SnGeS2Se2 (Pm), nanosheet, 1 layer
functional: PBE+D3(BJ)
remark: doubtful
ionization potential: 5.8 eV

C40 chromium disilicide, (0001) surface, 8.4 Å film
functional: optB86b-vdW
E_surf: 2.2 J/m^2

rhombohedral lanthanum gallium oxide, (11-20) surface, 5.5 Å film
functional: MACE-MPA-0 (machine-learned potential)
E_surf: 0.8 J/m^2

Hf4CN2 (I-4m2), O at the N position (site 1 of 2), 1 in 10
functional: DFT-PBEsol
substitution energy: -1.5 eV

manganese monophosphide (Pnma), (001) surface, 5.8 Å film
functional: DFT (r2SCAN)
net magnetic moment μ: 1.4 μB/atom

Pb3Cd3Se2STe3 (Cm)
functional: DFT-PBE
remark: doubtful: the gap is so narrow that the bands may be inverted
harmonic mean of the directional hole effective masses: 0.463 m0

Ta5NbN6 (Pm), neutral N vacancy (site 1 of 6), 24-atom cell
functional: DFT (r2SCAN)
average outward relaxation of the first-neighbor shell around the defect: -0.006 Å
maximum host-atom displacement Δr_max: 0.081 Å

TaNbAsP (P3m1), (11-20) surface, 8.4 Å film
functional: DFT-PBE
E_surf: 2.2 J/m^2

Al2TeSe, nanosheet
functional: r²SCAN+D4
remark: doubtful: it includes the strain energy of another functional's geometry
formation energy per atom: -0.6 eV/atom

Mg5ZnO6 (C2/m), neutral O vacancy (next to 5 Mg and 1 Zn), 24-atom cell
functional: HSE06@PBE
computed widest DOS gap near the Fermi level E_F: 3.456 eV
computed E_gap (HOMO-LUMO): 3.456 eV

CoNiGeSi (Pmc2_1)
functional: DFT-PBEsol
lattice parameter a: 3.246 Å
unit-cell edge length b: 5.779 Å
c-axis lattice parameter: 5.226 Å
ρ: 7.395 g/cm^3
mean nearest-neighbour (NN) spacing: 2.280 Å
shortest nearest-neighbor distance: 2.247 Å

IrPtO4 (P-42_1m)
functional: DFT-PBE
frequency of the lowest Γ-point optical mode (negative values denote imaginary frequencies): -123.7 cm⁻¹